Simulation summary

Calculations on the reaction O-H* + MoOCl4 → O-MoCl4(OH)* on a-MoO$_{3}$ surface (4.1 OH nm⁻²) representing the native oxide of molybdenum (A = 1.46 nm² per cell) with ωB97M-V//r²SCAN+rVV10 (remark: not checked against measurements; one patch of a glass that a learned potential made) yield a reaction energy to the adsorbed products, relative to the separated reactants of 0.20 eV.